Computed values

Q: What does rev-vdW-DF2 give for an ordered monolayer of the phosphonic acid C6H6F9O3P (R-PO(OH)2 → RPO3H* + H*, R = 1H,1H,2H,2H-perfluorohexyl, H* on a surface anion) on bare rutile SnO2(110) (1.86 molecules per nm², 2 per cell) (remark: this kind of calculation missed its lab check; sensitive to the slab's thickness; protons moved, so the layer isn't quite the equation's product)?
A: The monolayer thickness (from the uncoated surface's top atom to the molecules', not counting H) is 5.5 Å.